Calculations on TiVW [P4/nmm] with r2SCAN meta-GGA yield a Drude plasma energy ħΩ_p of 4.92 eV, a root-mean-square Fermi velocity of 3.59 ×10⁵ m/s, an electrical resistivity times electron MFP of 7.61 ×10⁻¹⁶ Ω m², a smallest principal plasma frequency of 2.26 eV, a largest intraband plasma frequency of 5.82 eV and a ρ × λ (best axis) of 5.48 ×10⁻¹⁶ Ω m².